First-principles data

[GGA-PBEsol] AlTc₂ (I4/mmm, tetragonal): lattice constant a = 2.952 angstrom, c-axis length = 9.471 angstrom [experiment: a = 2.98, c = 9.5 Å (MoSi2 type)]
[PET-OMat-S (machine-learned potential)] ordered In₀.₂₅Ga₀.₇₅N (P3m1, trigonal), Si(Ga) (site 1 of 3), 1 in 12: substitution energy E_sub = -0.96 eV